DFT (PBEsol) run on Fe3V2Si (P6_3/mmc), (10-10) surface plane, 12.0 Å film (remark: doubtful) finished: total magnetic moment per atom = 0.67 Bohr magnetons per atom
r2SCAN+rVV10 run on TaSe2 (R-3m) (remark: doubtful: it includes the strain energy of another functional's geometry) finished: ΔHf = -0.90 eV per atom
rVV10+SOC run on TlMg2 (P-62m), (10-10) surface plane, 7.0 Å film (remark: doubtful) finished: N(E) within ~0.2 eV of EF = 0.393 states/eV per atom
DFT (PBEsol) run on CoAsS (Pmn21), Se substituting for S, 1 in 8 finished: N(E) within ~0.4 eV of EF = 0.166 states/eV per atom
SOGGA11 run on CuAl7 (P4/mmm), Li substituting for Cu, 1 in 4 (remark: doubtful) finished: N(E) within ~0.4 eV of EF = 0.346 states/eV per atom
HISS run on Gd2Si2O7 (P2_1/c), (010) surface plane, 11.0 Å film finished: maximum local spin moment = 6.923 Bohr magnetons
HSE06 hybrid DFT run on BaIn2Te4 (P4/nbm), (101) surface, 5.4 Å film finished: mean nearest-neighbor separation = 2.877 angstrom, slab thickness d between the centres of the outermost atoms = 3.845 angstrom, smallest interatomic separation = 2.754 angstrom
HLE17 run on PtNa2I6 (R-3), isolated sheet, 1 layer finished: valence band maximum below the vacuum level = 7.79 eV
vdW-DF3-opt2 run on CaCsP (P4/nmm), scandium-for-calcium substitution (Sc_Ca), 1 in 8 finished: substitutional energy = 0.58 eV
HSE06 hybrid DFT run on NbTlOF4 (C2), (100) surface plane, 4.6 Å film (remark: doubtful: it includes the strain energy of another functional's geometry) finished: surface energy = 0.13 J/m2
HSE06 hybrid DFT run on Ir2ZrSi (Cmcm), (001) surface plane, 13.8 Å film (remark: doubtful: it includes the strain energy of another functional's geometry) finished: surface energy = 2.83 J/m2
HSE06 hybrid DFT run on Ga3CoTi2 (P6_3/mmc), (10-10) surface plane, 13.0 Å film finished: total magnetic moment per atom = 0.57 Bohr magnetons per atom